DFT results

Q: What does PET-OMat-S (machine-learned potential) give for GaAl₃AsSb₃ [R3m]?
A: The elastic modulus C44 is 26.67 GPa, the VRH Poisson's ratio is 0.256, the hardness (Vickers, empirical estimate) is 4.522 GPa, the longitudinal acoustic velocity (polycrystalline average) is 4.598 km s⁻¹, the transverse sound velocity vt of the polycrystalline aggregate is 2.635 km s⁻¹ and the elastic Debye temperature θD is 285.6 K.

Task: estimate the PBEsol result for the (001) surface of Fe2CoPd [Cmcm] (4.0 Å film).
Answer: electron work function 4.80 eV

Task: estimate the r²SCAN+D4 result for Ag2Bi2SeS3 [R-3m].
Answer: V/N 22.6 Å³/atom

Task: estimate the PBEsol result for Bi_Si in YCo₄Si [P-6m2] (25% Bi).
Answer: DOS within ~0.4 eV of EF 1.192 states/eV per atom, spin polarization near the Fermi level -54.24 %, total magnetization of the cell 15.88 μB and max. atomic spin moment ms 1.491 μB

Task: estimate the HSEsol result for GeSi₂N₄ [Cc].
Answer: calculated width of the largest electronic gap close to EF 4.973 eV and calculated energy gap between occupied and unoccupied states 4.973 eV

Task: estimate the PBE result for the (11-20) surface of InBPSb [P3m1] (5.9 Å film).
Answer: ionization energy 4.85 eV

Task: estimate the r2SCAN result for AlInN₂ [R3m].
Answer: V/N 12.9 Å³/atom

Q: What does PBEsol give for the (010) surface of NiSi [Pmmn] (11.4 Å film)?
A: The DOS within ~0.2 eV of EF is 0.358 states/eV per atom.

Q: What does PBEsol give for the (110) surface of Ru2CoNi [Pmmm] (8.4 Å film)?
A: The average nearest-neighbor distance is 2.481 Å, the z_max − z_min of the slab's atomic positions is 6.269 Å and the shortest nearest-neighbor distance is 2.455 Å.

Task: estimate the SCAN result for a nanosheet of SnGeSe₂ [Pmc2₁] (1 layer).
Answer: calculated direct band gap 1.360 eV

Q: What does r2SCAN give for the (110) surface of B2 KCl [Pm-3m] (7.9 Å film)?
A: The CBM depth below vacuum is 0.80 eV.
In experiments on KCl (Fm-3m), the electron affinity is 0.413 eV.

Task: estimate the PBEsol result for In₂SbAs [P-4m2].
Answer: V/N 31.4 Å³/atom

Q: What does r2SCAN give for Ge_Si in B20 cobalt monosilicide [P2₁3] (1 in 16)?
A: The cell parameter a is 4.396 Å, the average bond length at the dopant site (13 nearest neighbors) is 2.549 Å and the atomic volume change ΔΩ/Ω0 is 0.816 %.

Q: What does LDA give for In₂SeS [P-3m1]?
A: The calculated energy band gap is 0.35 eV.

Task: estimate the PBE result for the (100) surface of PdNi [C2/m] (13.0 Å film).
Answer: DOS within ~0.2 eV of EF 1.652 states/eV per atom, spin polarization near the Fermi level -81.26 % and max. atomic spin moment ms 0.922 μB

Task: estimate the PBE result for the (100) surface of MgZnO2 [Cmmm] (7.9 Å film).
Answer: electron work function 5.91 eV